DFT results

formula; system; method; remark; total binding energy with respect to 2 isolated H atoms (positive = stable), with the charge state held at +2 [eV]; binding energy of 2 H relative to free atoms (positive = bound), with the Fermi level at midgap of amorphous HfO2 [eV]
model 2 of an O vacancy with added 2 H near the a-HfO2/a-SiO2 interface; 0.3 angstroms inside the HfO2 (amorphous) from interface 1; HSE06; "one site in one model; a lower structure may be missing; includes a wider rearrangement of the stack; its depth differs with its charge; not checked against measurements"; 4.71; 4.71